First-principles data

Task: estimate the a learned potential, on a structure that the potential relaxed and DFT didn't result for ZrCoCu4 in No. 216.
Answer: equilibrium volume V0 from ML force field relaxation only (no DFT relaxation) 13.15 Å³/atom, formation energy from a machine-learning potential on its own relaxed structure without DFT relaxation -0.045 eV atom⁻¹ and MLIP energy above competing phases (MLIP-relaxed structure, no DFT relaxation) 91 meV/atom

Q: What does a learned potential, on a structure that the potential relaxed and DFT didn't give for Rb5Tb2Te3 in No. 187?
A: The equilibrium volume V0 from ML force field relaxation only (no DFT relaxation) is 50.67 Å³/atom, the formation energy from a machine-learning potential on its own relaxed structure without DFT relaxation is -0.912 eV atom⁻¹ and the MLIP energy above competing phases (MLIP-relaxed structure, no DFT relaxation) is 112 meV/atom.

Q: What does a learned potential, on a structure that the potential relaxed and DFT didn't give for YFe2AsN in No. 63?
A: The equilibrium volume V0 from ML force field relaxation only (no DFT relaxation) is 13.40 Å³/atom, the formation energy from a machine-learning potential on its own relaxed structure without DFT relaxation is -0.787 eV atom⁻¹ and the MLIP energy above competing phases (MLIP-relaxed structure, no DFT relaxation) is 73 meV/atom.

Task: estimate the a learned potential, on a structure that the potential relaxed and DFT didn't result for LaPtBe in Pnma.
Answer: equilibrium volume V0 from ML force field relaxation only (no DFT relaxation) 19.97 Å³/atom, formation energy from a machine-learning potential on its own relaxed structure without DFT relaxation -0.691 eV atom⁻¹ and MLIP energy above competing phases (MLIP-relaxed structure, no DFT relaxation) 107 meV/atom

Task: estimate the a learned potential, on a structure that the potential relaxed and DFT didn't result for LiCuGa2 in No. 225.
Answer: equilibrium volume V0 from ML force field relaxation only (no DFT relaxation) 13.91 Å³/atom, formation energy from a machine-learning potential on its own relaxed structure without DFT relaxation -0.204 eV atom⁻¹ and MLIP energy above competing phases (MLIP-relaxed structure, no DFT relaxation) 56 meV/atom

Task: estimate the a learned potential, on a structure that the potential relaxed and DFT didn't result for Li5Be2N3 in No. 160.
Answer: equilibrium volume V0 from ML force field relaxation only (no DFT relaxation) 9.91 Å³/atom, formation energy from a machine-learning potential on its own relaxed structure without DFT relaxation -0.683 eV atom⁻¹ and MLIP energy above competing phases (MLIP-relaxed structure, no DFT relaxation) 97 meV/atom

Task: estimate the a learned potential, on a structure that the potential relaxed and DFT didn't result for Ca4CoO5 in No. 166.
Answer: equilibrium volume V0 from ML force field relaxation only (no DFT relaxation) 12.76 Å³/atom, formation energy from a machine-learning potential on its own relaxed structure without DFT relaxation -2.849 eV atom⁻¹ and MLIP energy above competing phases (MLIP-relaxed structure, no DFT relaxation) 34 meV/atom

Task: estimate the a learned potential, on a structure that the potential relaxed and DFT didn't result for Y3NiSn3Ge3 in No. 63.
Answer: equilibrium volume V0 from ML force field relaxation only (no DFT relaxation) 21.63 Å³/atom, formation energy from a machine-learning potential on its own relaxed structure without DFT relaxation -0.688 eV atom⁻¹ and MLIP energy above competing phases (MLIP-relaxed structure, no DFT relaxation) 37 meV/atom

Task: estimate the a learned potential, on a structure that the potential relaxed and DFT didn't result for Li2OsGa3 in No. 164.
Answer: equilibrium volume V0 from ML force field relaxation only (no DFT relaxation) 13.86 Å³/atom, formation energy from a machine-learning potential on its own relaxed structure without DFT relaxation -0.217 eV atom⁻¹ and MLIP energy above competing phases (MLIP-relaxed structure, no DFT relaxation) 85 meV/atom

Q: What does a learned potential, on a structure that the potential relaxed and DFT didn't give for FeWO3 in Cmcm?
A: The equilibrium volume V0 from ML force field relaxation only (no DFT relaxation) is 9.92 Å³/atom, the formation energy from a machine-learning potential on its own relaxed structure without DFT relaxation is -1.464 eV atom⁻¹ and the MLIP energy above competing phases (MLIP-relaxed structure, no DFT relaxation) is 390 meV/atom.

Q: What does a learned potential, on a structure that the potential relaxed and DFT didn't give for SmMg4PdCd4 in No. 83?
A: The equilibrium volume V0 from ML force field relaxation only (no DFT relaxation) is 20.78 Å³/atom, the formation energy from a machine-learning potential on its own relaxed structure without DFT relaxation is -0.269 eV atom⁻¹ and the MLIP energy above competing phases (MLIP-relaxed structure, no DFT relaxation) is 58 meV/atom.

Task: estimate the a learned potential, on a structure that the potential relaxed and DFT didn't result for Be5Nb2SiN8 in No. 6.
Answer: equilibrium volume V0 from ML force field relaxation only (no DFT relaxation) 9.17 Å³/atom, formation energy from a machine-learning potential on its own relaxed structure without DFT relaxation -1.052 eV atom⁻¹ and MLIP energy above competing phases (MLIP-relaxed structure, no DFT relaxation) 138 meV/atom